{"formula": "HCl(ads) on clean W(110)", "case": "molecular adsorption, coverage 0.88 nm⁻²", "xc": "vdW-DF2", "remark": "the same calculation in r2SCAN+rVV10 missed its lab check; at best metastable, as a reacted form is lower in r2SCAN+rVV10", "adsorption energy (negative if bound) [eV]": -0.17}
{"formula": "RuAl grain boundary (CsCl prototype, asymmetric tilt, rotation axis [110], rotation angle 70.5°, GB planes (0 0 1)/(-2 2 1))", "xc": "DFT-PBEsol", "remark": "not checked against measurements", "grain boundary energy [J/m²]": 1.25}
{"formula": "one Mo atom on free-standing graphene with a six-atom hole (one ring)", "xc": "rev-vdW-DF2 on r²SCAN+rVV10 geometries", "remark": "the same calculation in r2SCAN+rVV10 missed its lab check", "binding energy (at its deepest site, against the free atom, positive if bound) [eV]": 8.70, "energy relative to an adatom on the pristine sheet (at its deepest site) [eV]": -8.34}
{"formula": "amorphous InGaZnO4", "case": "In atom (bonded to 5 O and 1 H; to 5 O without the defect; 1.92 Å from the defect) at an O vacancy holding one H (charge +1; as H on metal; the missing O was bonded to 1 In, 1 Ga and 1 Zn; nearest metals In at 1.9 Å, Ga at 2.3 Å, Zn at 2.4 Å, In at 2.8 Å and In at 3.4 Å)", "xc": "LAK on r²SCAN geometries", "remark": "such values missed their lab check, which had only other elements; a learned potential made the glass", "quadrupole coupling C_Q of ¹¹⁵In [MHz]": -76}